At the r²SCAN level, O(N) in hexagonal InN (net charge +1 e) shows an off-centre shift of oxygen relative to the lattice site of 0.00 Å.
According to r²SCAN, O(Ge) in diamond-cubic Ge [Fd-3m] (charge q = 0, with off-site relaxation of O) has an off-centre shift of oxygen relative to the lattice site of 0.98 Å.
At the r²SCAN level, O(C) in cubic diamond (C) (net charge -2 e) shows an off-centre shift of oxygen relative to the lattice site of 0.44 Å.
At the r²SCAN level, O(Si) in diamond cubic Si (spin-1/2 defect with net charge -1, off-site O in a vacancy-interstitial-type geometry) shows an off-centre shift of oxygen relative to the lattice site of 1.11 Å.